## NaLuPo2 (R-3m, #166), +2.4% strain along [11-20], no Poisson relaxation
DFT-PBEsol results
strain energy per atom: 3.409 meV atom⁻¹
stress along the uniaxial loading direction (positive for tension): 1.385 GPa

## HgGa2S2Se2 (C2, #5), shear strain of +4.5% between the [100] and [010] directions
PET-OMat-S (machine-learned potential) results
strain energy per atom: 4.425 meV atom⁻¹
shear stress σs: 1.221 GPa

## Al4NPAs2 (P-42m, #111), ε_biax = -1% in the (001) plane
DFT-r2SCAN results
strain energy per atom: 1.850 meV atom⁻¹
average in-plane stress (σxx + σyy)/2 (tensile > 0): -1.630 GPa

## SnGeSi (P3m1, #156), (0001)-plane biaxial strain: +2%, cell clamped out of plane
GFN1-xTB (tight binding) results
strain energy per atom: 8.820 meV atom⁻¹
average in-plane stress (σxx + σyy)/2 (tensile > 0): 2.583 GPa

## Mo2CrMn3 (R-3m, #166), ε_biax = -0.5% in the (0001) plane
MACE-MPA-0 (machine-learned potential) results
strain energy per atom: 0.710 meV atom⁻¹
average in-plane stress (σxx + σyy)/2 (tensile > 0): -1.779 GPa

## ZnTe (P6_422, #181), -2.4% strain along [1-100], no Poisson relaxation
PET-MAD-S 1.6 (machine-learned potential) results
strain energy per atom: 4.508 meV atom⁻¹
stress along the uniaxial loading direction (positive for tension): -2.322 GPa

## ScGaAlN3 (I4mm), +1.6% uniaxial strain along [001], other dimensions held
vdW-DF-C09 results
strain energy per atom: 2.804 meV atom⁻¹
stress along the uniaxial loading direction (positive for tension): 5.554 GPa

## PoO2 (Fm-3m), +3% biaxial strain in the (001) plane
PET-MAD-S 1.6+D3(BJ) (machine-learned potential) results
strain energy per atom: 27.11 meV atom⁻¹
average in-plane stress (σxx + σyy)/2 (tensile > 0): 10.62 GPa

## Sn2HfSiO6 (R3, #146), (0001)-plane biaxial strain: -3%, cell clamped out of plane
r2SCAN+rVV10 results
strain energy per atom: 24.59 meV atom⁻¹
average in-plane stress (σxx + σyy)/2 (tensile > 0): -9.193 GPa

## AlBN2 (Cm), +1% biaxial strain in the (010) plane
rev-vdW-DF2 results
strain energy per atom: 2.542 meV atom⁻¹
average in-plane stress (σxx + σyy)/2 (tensile > 0): 4.737 GPa

## Te (P3_121, #152), -1% uniaxial strain parallel to [0001]
DFT-r2SCAN results
strain energy per atom: 0.419 meV atom⁻¹
stress along the uniaxial loading direction (positive for tension): -0.373 GPa

## CuC2N3 (Cmcm), +2% biaxial strain in the (001) plane
rVV10 results
strain energy per atom: 0.919 meV atom⁻¹
average in-plane stress (σxx + σyy)/2 (tensile > 0): 0.508 GPa

## Ag2Al2STeSe2 (C2), +1% biaxial strain in the (001) plane, other dimensions held
DFT-PBEsol results
strain energy per atom: 1.985 meV atom⁻¹
average in-plane stress (σxx + σyy)/2 (tensile > 0): 1.275 GPa

## CsCuC2 (P42/mmc), -0.75% uniaxial strain along [110]
DFT-r2SCAN results
strain energy per atom: 0.023 meV atom⁻¹
stress along the uniaxial loading direction (positive for tension): -0.037 GPa

## PtS (P42/m), -1.5% uniaxial strain along [110]
r2SCAN+rVV10 results
strain energy per atom: 1.890 meV atom⁻¹
stress along the uniaxial loading direction (positive for tension): -2.352 GPa

## SeS (P1), +3% biaxial strain in the (010) plane, other dimensions held
r2SCAN+D3(BJ) results
remark: doubtful: it relaxed to a cell whose proportions differ from the given one's by over 8%
strain energy per atom: 10.45 meV atom⁻¹
average in-plane stress (σxx + σyy)/2 (tensile > 0): 2.034 GPa

## orthorhombic BaSi2 (Pnma, #62), ε_biax = -0.8% in the (010) plane
MACE-MPA-0 (machine-learned potential) results
strain energy per atom: 0.792 meV atom⁻¹
average in-plane stress (σxx + σyy)/2 (tensile > 0): -0.555 GPa

## c-In2O3, ε_biax = +3% in the (111) plane
PET-MAD-S 1.6+D3(BJ) (machine-learned potential) results
strain energy per atom: 17.84 meV atom⁻¹
average in-plane stress (σxx + σyy)/2 (tensile > 0): 7.005 GPa

## ordered In0.2Ga0.8P0.2As0.8 (R3m, #160), (0001)-plane biaxial strain: +1.5%, cell clamped out of plane
DFT-PBEsol results
strain energy per atom: 5.162 meV atom⁻¹
average in-plane stress (σxx + σyy)/2 (tensile > 0): 2.296 GPa

## ordered Cd0.5Zn0.5S0.5Se0.5 (P3m1, #156), ε_biax = -0.8% in the (0001) plane
DFT-r2SCAN results
strain energy per atom: 1.053 meV atom⁻¹
average in-plane stress (σxx + σyy)/2 (tensile > 0): -0.888 GPa

## Ag2HgBr2I2 (P1, #1), ε_biax = -0.75% in the (010) plane
DFT-r2SCAN results
strain energy per atom: 0.195 meV atom⁻¹
average in-plane stress (σxx + σyy)/2 (tensile > 0): -0.112 GPa

## SnGe7Si4 (P1, #1), ε_biax = -0.8% in the (001) plane
MACE-MPA-0 (machine-learned potential) results
strain energy per atom: 1.436 meV atom⁻¹
average in-plane stress (σxx + σyy)/2 (tensile > 0): -1.249 GPa

## MnBeZn2O4 (I-42m), -2.4% uniaxial strain along [110]
PET-OMat-S (machine-learned potential) results
strain energy per atom: 2.538 meV atom⁻¹
stress along the uniaxial loading direction (positive for tension): -3.150 GPa

## ScCdNi4 (F-43m, #216), -2% uniaxial strain parallel to [001]
MACE-MPA-0 (machine-learned potential) results
strain energy per atom: 2.543 meV atom⁻¹
stress along the uniaxial loading direction (positive for tension): -2.971 GPa

## wurtzite GaAs (P6_3mc, #186), ε_biax = -1% in the (11-20) plane
GFN1-xTB (tight binding) results
strain energy per atom: 1.661 meV atom⁻¹
average in-plane stress (σxx + σyy)/2 (tensile > 0): -1.139 GPa

## ordered Cd0.5Zn0.5S (R3m, #160), -1.6% uniaxial strain parallel to [0001]
Stillinger-Weber (force field) results
strain energy per atom: 2.061 meV atom⁻¹
stress along the uniaxial loading direction (positive for tension): -1.895 GPa

## TiAl3-type VPd3, shear strain of +3% between the [100] and [001] directions
SevenNet-l3i5 (machine-learned potential) results
strain energy per atom: 3.437 meV atom⁻¹
shear stress σs: 2.494 GPa

## RbNaZnS2 (C2/c, #15), shear strain of +5.4% between the [010] and [100] directions
DFT-PBEsol results
strain energy per atom: 3.020 meV atom⁻¹
shear stress σs: 0.713 GPa

## Rh3Ag2Sb (P-3m1, #164), ε_biax = -1.2% in the (0001) plane
PET-OMAD-S (machine-learned potential) results
strain energy per atom: 5.007 meV atom⁻¹
average in-plane stress (σxx + σyy)/2 (tensile > 0): -4.373 GPa

## TaTe4 (P4/mcc, #124), -0.8% uniaxial strain parallel to [001]
HISS+SOC results
strain energy per atom: 0.578 meV atom⁻¹
stress along the uniaxial loading direction (positive for tension): -0.799 GPa

## infinite-layer LaNiO2, (100)-plane biaxial strain: -3%, cell clamped out of plane
DFT-r2SCAN results
remark: doubtful
strain energy per atom: 29.49 meV atom⁻¹
average in-plane stress (σxx + σyy)/2 (tensile > 0): -13.08 GPa

## BaTiF6 (R-3m), +2.4% uniaxial strain along [11-20], other dimensions held
DFT-PBEsol results
strain energy per atom: 2.086 meV atom⁻¹
stress along the uniaxial loading direction (positive for tension): 1.841 GPa